First-principles data

crystal; space group; case; functional; net magnetic moment μ [μB per atom]
Na5NiSO2; P4/mmm, no. 123; biaxial ε∥ = -2%, (100) plane; DFT-PBEsol; 0.11